Al(100) [Fm-3m]/ZnSe(100) [F-43m] interface, coincidence cell 2 / r2SCAN+rVV10 (remark: this method failed a lab check: work of separation) / work of separation per unit area 0.832 J/m2
P41212 SiO2(001) on Pnma NdBO3(101) / r2SCAN+rVV10 with HSE06 band edges (remark: 4f levels left out) / valence band offset (SiO2 relative to NdBO3) -0.234 eV / conduction band offset (SiO2 relative to NdBO3) 0.899 eV
NaCl(100) [Fm-3m]/Si3N4(10-10) [P63/m] interface / r2SCAN+rVV10 / work of separation per unit area 0.869 J/m2 / minimum interfacial distance 2.22 Å / interface dipole Δ -2.22 eV
Zn0.625Cd0.375S0.0625Se0.75Te0.1875/CdxMg1−xS (x = 0.8125) heterostructure, (001) orientation, at the in-plane lattice constant of InP / HSE06+SOC / conduction band offset (Cd0.8125Mg0.1875S relative to Zn0.625Cd0.375S0.0625Se0.75Te0.1875) -0.151 eV / valence band offset (Zn0.625Cd0.375S0.0625Se0.75Te0.1875 relative to Cd0.8125Mg0.1875S) 0.923 eV / theoretical band gap E_g of Zn0.625Cd0.375S0.0625Se0.75Te0.1875 1.66 eV / theoretical band gap E_g of Cd0.8125Mg0.1875S 2.43 eV
Fm-3m PbF2(111) on P63/mmc MoTe2(0001) / r2SCAN+rVV10 with HSE06 band edges / valence band offset (PbF2 relative to MoTe2) -2.48 eV / conduction band offset (PbF2 relative to MoTe2) 1.74 eV
orthorhombic IrOsEr (Imma), (110) surface / r2SCAN / workfunction 3.97 eV
stack of two IrTe2 monolayers / r2SCAN+rVV10 (remark: this method failed a lab check: work of separation) / separation energy per unit area 0.817 J/m2
ZnCl2(110) [Pna21]/ZnSiN2(100) [Pna21] interface / r2SCAN+rVV10 / work of separation per unit area 1.08 J/m2 / minimum interfacial distance 1.91 Å / interface dipole Δ 0.673 eV
tetragonal ordered In0.75Ga0.25N (I-42m) / an estimate of the branch point (r2SCAN) / E_BP − E_VBM 1.35 eV
Y2Ti2O7(110) [Fd-3m]/RbH(110) [Fm-3m] interface / r2SCAN+rVV10 / work of separation per unit area 0.767 J/m2 / minimum interfacial distance 1.81 Å / interface dipole Δ 0.288 eV
tetragonal Ir2Os2MgY3 (P4/mmm) / r2SCAN (remark: the magnetic order is undecided) / net spin moment 0.00 μ_B/atom
Si1−xGex (x = 0.40625)/Si heterostructure, (001) orientation, at the in-plane lattice constant of Si / HSE06+SOC / conduction band offset (Si relative to Si0.59375Ge0.40625) -0.137 eV / valence band offset (Si0.59375Ge0.40625 relative to Si) 0.429 eV / theoretical band gap E_g of Si0.59375Ge0.40625 0.831 eV / theoretical band gap E_g of Si 1.12 eV